DFT results

r2SCAN+rVV10 predicts that a neutral vacancy on the molybdenum sublattice in cubic intermetallic MoFe<sub>4</sub>Pt in F-43m, No. 216 (cell size N<sub>atoms</sub> = 24) (remark: doubtful) has a DOS near E<sub>F</sub> (about ±0.4 eV) of 0.659 states/eV per atom, a DOS spin polarization near E<sub>F</sub> of -24.96 %, a total spin magnetic moment of the cell of 37.36 Bohr magnetons and a highest spin moment of any atom of 2.686 Bohr magnetons.

rev-vdW-DF2 predicts that trigonal Nb<sub>2</sub>MoSe<sub>2</sub>Te<sub>4</sub> in P3m1, No. 156 has a DOS near E<sub>F</sub> (about ±0.4 eV) of 0.636 states/eV per atom.

AM05 predicts that trigonal ordered Sc<sub>4.5</sub>Al<sub>1.5</sub>N in P-3m1, No. 164 has a DOS near E<sub>F</sub> (about ±0.4 eV) of 0.769 states/eV per atom.

hybrid DFT (HSE06) predicts that a lanthanum-on-barium substitution (site 1 of 2) in 6H-BaRuO<sub>3</sub> in P6<sub>3</sub>/mmc, No. 194 (1 out of 6) (remark: doubtful) has a DOS near E<sub>F</sub> (about ±0.4 eV) of 0.255 states/eV per atom.

DFT-PBEsol predicts that a neutral vacancy on the hafnium sublattice in orthorhombic ordered Hf<sub>0.5</sub>Ti<sub>0.5</sub>NiSi in Pmn2<sub>1</sub>, No. 31 (cell size N<sub>atoms</sub> = 24) has a DOS near E<sub>F</sub> (about ±0.4 eV) of 0.677 states/eV per atom.

HISS gives orthorhombic titanium cobalt nickel silicide (Ti<sub>2</sub>CoNiSi<sub>2</sub>) in Pmc2<sub>1</sub>, No. 26 a DOS near E<sub>F</sub> (about ±0.4 eV) of 0.438 states/eV per atom.

r2SCAN+rVV10 predicts that tetragonal intermetallic TiVCrMn in P4mm, No. 99 has a DOS near E<sub>F</sub> (about ±0.4 eV) of 1.090 states/eV per atom.

DFT-PBEsol gives a germanium-on-platinum substitution in hexagonal intermetallic Pt<sub>2</sub>Sn<sub>3</sub> in P6<sub>3</sub>/mmc, No. 194 (6.25% Ge doping) a DOS near E<sub>F</sub> (about ±0.4 eV) of 0.336 states/eV per atom.

r2SCAN+rVV10 gives monoclinic intermetallic Fe<sub>3</sub>Ni in P2/m, No. 10 a DOS near E<sub>F</sub> (about ±0.4 eV) of 0.654 states/eV per atom, a DOS spin polarization near E<sub>F</sub> of -59.02 % and a highest spin moment of any atom of 2.862 Bohr magnetons.

r2SCAN+D3(BJ) predicts that an arsenic-on-sulfur substitution (next to 2 Mo and 1 W) in orthorhombic tungsten titanium molybdenum sulfide (W<sub>2</sub>TiMoS<sub>8</sub>) in Pmm2, No. 25 (1 out of 32) has a DOS near E<sub>F</sub> (about ±0.4 eV) of 0.347 states/eV per atom.

HSEsol gives rhombohedral scandium zirconium nitride (Sc<sub>8</sub>ZrN<sub>6</sub>) in R-3, No. 148 a DOS near E<sub>F</sub> (about ±0.4 eV) of 0.270 states/eV per atom.

hybrid DFT (HSE06) predicts that a neutral vacancy on the fluorine sublattice in rhombohedral platinum silver fluoride (PtAgF<sub>6</sub>) in R-3, No. 148 (cell size N<sub>atoms</sub> = 32) has a DOS near E<sub>F</sub> (about ±0.4 eV) of 0.496 states/eV per atom.